With LDA, we obtain for AuCuIn8 (C222) (remark: doubtful: it includes the strain energy of another functional's geometry) an energy of formation of -0.04 eV per atom.